DFT results

IrF(ads) on H-precovered Ir(211) with an H areal density of 5.5 × 10^14 cm⁻² (1.09 nm² surface supercell) was studied in RPBE//rev-vdW-DF2 (remark: the same calculation in rev-vdW-DF2 missed its lab check on clean surfaces), where its formation energy E$_{f}$ with respect to solid iridium and gaseous HF and H$_{2}$ equals 0.49 eV and its change in adsorption energy relative to the clean surface (positive = weaker binding) equals 0.65 eV.
interstitial H in amorphous In-Zn-O with an In/Zn atomic ratio of 1/3 (8-site average, 1 In and 2 Zn neighboring the hydroxyl O, E$_{F}$ = E$_{C}$, ½H$_{2}$ reference) was studied in HSE06 hybrid DFT (remark: a learned potential made the glass; not checked against measurements), where its charged-state formation energy (q = +1) equals -0.79 eV.
Within RPBE//rev-vdW-DF2, RuO$_{3}$(OH) adsorbed on CsCl-type RuSi(110) with Ru/Si termination (remark: the same calculation in rev-vdW-DF2 missed its lab check) is found to have a formation energy E$_{f}$ with respect to solid ruthenium and gaseous H$_{2}$O and H$_{2}$ of 2.17 eV.
CH$_{3}$CH(CH$_{3}$)NCHCNC(CH$_{2}$)CH$_{2}$ on Ni(111) was studied in rev-vdW-DF2 (remark: this method missed its lab check), where its formation energy relative to CH$_{4}$(g), NH$_{3}$(g) and H$_{2}$(g) equals 7.32 eV.
Within HSE06 hybrid DFT, hydrogen interstitial close to the amorphous HfO$_{2}$/amorphous InGaZn$_{4}$O$_{7}$ interface (on the a-InGaZn$_{4}$O$_{7}$ side, 0.5 Å from interface 2, bonds: 1 O at charge +1, 2 Zn at charge -1, Fermi level at the valence band maximum of a-InGaZn$_{4}$O$_{7}$, chemical potential from H$_{2}$ molecules) (remark: one site in one model; its depth differs with its charge; not checked against measurements) is found to have a ΔH$_{f}$ (q = -1) of 3.16 eV.
near-interface V_O in a Hf$_{0.5}$Zr$_{0.5}$O$_{2}$/SiO$_{2}$/Si(001) heterostructure (0.4 Å into the amorphous SiO2 from interface 3, the second interface of SiO2 with Hf0.5Zr0.5O2, at a site bonded to 1 Hf + 1 Si + 1 Zr, Fermi level at the VBM of Si, against O2 molecules) was studied in HISS (remark: one site in one model; not checked against measurements), where its ΔH$_{f}$ (q = 0) equals 5.92 eV.
the nitrogen-on-oxygen substitutional defect in amorphous indium-gallium-zinc oxide (In:Ga:Zn molar ratio of 4:2:3) (E$_{F}$ at CBM, vs. ½N$_{2}$ and ½O$_{2}$, original O-site coordination: 1 Zn (2.08 Å) + 3 In (2.11, 2.18, 2.21 Å)) was studied in HSE06 hybrid DFT (remark: a learned potential made the glass; not checked against measurements, and a related check on crystals missed; a single hole may be bound too weakly; one site in one model), where its charged-state formation energy (q = 0) equals 4.96 eV.
hydrogen interstitial close to the amorphous Al$_{2}$O$_{3}$/amorphous In$_{3}$GaZn$_{2}$O$_{8}$ interface (2.1 Å from interface 1 in a-In$_{3}$GaZn$_{2}$O$_{8}$, bonded to 1 O for q = +1 and to 1 In + 1 Zn for q = -1, E$_{F}$ at the VBM of a-In$_{3}$GaZn$_{2}$O$_{8}$, relative to H$_{2}$ molecules) was studied in HISS (remark: one site in one model; not checked against measurements), where its ΔH$_{f}$ (q = -1) equals 3.98 eV.
COOH(ads) on Cl-precovered Mo(110) with an Cl areal density of 5.3 × 10^14 cm⁻² (1.12 nm² surface supercell) was studied in RPBE//rev-vdW-DF2 (remark: the same calculation in rev-vdW-DF2 missed its lab check on clean surfaces), where its formation energy relative to H$_{2}$O(g), CH$_{4}$(g) and H$_{2}$(g) equals 2.15 eV and its change in adsorption energy relative to the clean surface (positive = weaker binding) equals 0.61 eV.
Ti(NH$_{2}$)(HI)I on N/Ti-terminated TiN(100) was studied in rev-vdW-DF2 (remark: this method missed its lab check; some starts fell apart, so it may be short-lived), where its formation energy taking Ti(s), HI(g), NH$_{3}$(g) and H$_{2}$(g) as the reference states equals -3.44 eV.
Within DD-PBE0, an interstitial H2O (molecular or as 2 OH) in a-In-Ga-Zn-O with In:Ga:Zn = 1:1:2 (at a site beside a void where it rests at charge 0 as two hydroxyls, with O bonded to Ga at 1.91 Å, In at 2.13 Å, and O bonded to Zn at 1.98 Å, In at 2.21 Å, Fermi level at the conduction band minimum, against water vapour) (remark: a learned potential made the glass; not checked against measurements, and a related check on crystals missed; without dispersion; one site in one model; includes a lasting rearrangement of the glass) is found to have a charged-state formation energy (q = 0) of -1.09 eV.
AlH(CH$_{3}$)$_{2}$F on Al/Rh-terminated RhAl(110) was studied in rev-vdW-DF2 (remark: this method missed its lab check; a pose with a barely broken bond is lower; some starts fell apart, so it may be short-lived), where its formation energy taking Al(s), CH$_{4}$(g), HF(g) and H$_{2}$(g) as the reference states equals -1.92 eV.
cyclo[CCHCHCHCH] adsorbed on Ni/Si-terminated NiSi(111) precovered with 13.0 Si per nm² (1.16 nm² surface supercell) was studied in rev-vdW-DF2 (remark: this method missed its lab check on clean surfaces), where its formation energy referenced to gas-phase CH$_{4}$ and H$_{2}$ equals 5.52 eV and its change in adsorption energy relative to the clean surface (positive = weaker binding) equals 0.28 eV.
Within rev-vdW-DF2, adsorbed H atom on Si-terminated t-WSi$_{2}$(112) (remark: this method missed its lab check) is found to have a formation energy with H$_{2}$(g) as the reference state of -0.57 eV.
Within r2SCAN+rVV10//rev-vdW-DF2, atomic Sc adsorbed on Al/Sc-terminated Al3Sc(111) (remark: the same calculation in rev-vdW-DF2 missed its lab check) is found to have a formation energy relative to Sc(s) of 0.40 eV.
Within rev-vdW-DF2, the cyclo[C(CHC)CH(O)CHCHCHCH] surface species on ruthenium (10$\bar{1}$1) (remark: this method missed its lab check) is found to have a formation energy relative to CH$_{4}$(g), H$_{2}$O(g) and H$_{2}$(g) of 6.19 eV.